[r2SCAN+rVV10] a free-standing (011) film of 8 cation layers cut from non-polar orthorhombic (Pbcn) ZrO2, indexed on a 5.0 × 5.6 × 5.2 Å cell, with 3 H2O taken up on each face per 38 Å² cell (remark: not checked against measurements; the Pbcn crystal isn't quite a minimum): surface excess stress parallel to the cell edge of length 5.03 Å (positive values indicate tension) = 1.38 N/m, transverse surface stress (90° to the 5.03 Å cell axis, tensile > 0) = 3.87 N/m, magnitude of the surface stress fxy (x along the 5.03 Å cell edge) = 0.31 N/m